First-principles data

Pd4Sr3Sb4 in Pmmm, #47, neutral missing strontium atom (12-fold site), relative to the pure elements, supercell of 33 atoms by HSE06 (remark: doubtful: it includes the strain energy of another functional's geometry) -> ΔEf 3.90 eV
ZrPtIn in F-43m, neutral Pt-on-In antisite, 24-atom cell, from the pure elements by PET-MAD-S 1.6 (machine-learned potential) -> ΔEf 0.74 eV
In2Cu9Ti in C2/m, #12, neutral titanium antisite on the indium site, relative to the pure elements, supercell of 36 atoms by PET-MAD-S 1.6 (machine-learned potential) -> ΔEf -0.50 eV
Zn2CdBe2Se5 in R3m, #160, neutral missing selenium atom (next to 4 Zn), relative to the pure elements, supercell of 40 atoms by r2SCAN -> ΔEf 3.95 eV